Simulation summary

When Sr2Rh4AgSb3 (P-4m2) is calculated with r²SCAN, the interband ε2 (0.5 eV) is 58, the interband ε2 (0.75 eV) is 34, the interband ε2 (1 eV) is 33, the interband ε2 (1.25 eV) is 25, the interband ε2 (1.5 eV) is 16 and the interband ε2 (2 eV) is 14. We ran r2SCAN+U+rVV10 on K2NaVCl6 (#225) and found that its mean electron mass is 14.00 m_e. When Sc2Rh5SnSi2 (#127) is calculated with r²SCAN, the volume is 16 Å³/atom. We ran r2SCAN shifted to the HSE06 gap on Cs2IrO2F4 (#12) and found that its refractive index at long wavelengths is 1.85, its electronic permittivity is 3.41, its refractive index at 589 nm is 1.96, its birefringence at long wavelengths is 0.560, its birefringence at 589 nm is 0.773 and its onset of direct absorption at 1 per μm is 1.83 eV.